Hg2SO4 (P2/c)
functional: r2SCAN with spin–orbit coupling
valence-band spin-splitting energy: 0.00 meV
spin-splitting parameter α of the valence band: 0.00 eV Å
conduction band spin-splitting energy: 0.00 meV
coefficient α of the linear-in-k spin splitting in the conduction band: 0.00 eV Å

BaCuMgF7 (P21/c)
functional: DFT (r2SCAN)
Cu NQCC (absolute value): 10.9 MHz
highest NQR transition frequency for Cu: 5.46 MHz
EFG Vzz (Mg): -1.35 ×10²¹ V/m²
EFG asymmetry parameter η at the Mg site: 0.09
Mg NQCC (absolute value): 6.48 MHz
highest NQR transition frequency for Mg: 1.94 MHz

CeYGeCl2 (No. 156)
functional: r2SCAN+rVV10
mean net atomic charge of Ce from Bader analysis: 1.67 e
mean net atomic charge of Y from Bader analysis: 1.86 e
mean net atomic charge of Ge from Bader analysis: -1.94 e
mean net atomic charge of Cl from Bader analysis: -0.79 e

Fr5Pt3N3 (No. 189)
functional: r2SCAN+rVV10
mean net atomic charge of Fr from Bader analysis: 0.74 e
mean net atomic charge of Pt from Bader analysis: -0.12 e
mean net atomic charge of N from Bader analysis: -1.11 e

Zr6PtAs2 (P-62m)
functional: DFT (r2SCAN)
elastic constant C11: 224 GPa
elastic constant C12: 93.1 GPa
elastic constant C13: 93.7 GPa
elastic constant C33: 199 GPa
elastic constant C44: 82.5 GPa

Ba12Zn6In (No. 204)
functional: DFT (r2SCAN)
average volume per atom: 43 Å3/atom

NiPt4Cu (No. 123)
functional: DFT (r2SCAN)
average volume per atom: 14 Å3/atom

Y6Ge2BiSe3 (No. 12)
functional: r2SCAN+rVV10
interband ε2 at 3 eV: 9.4
interband ε2 at 5 eV: 8.3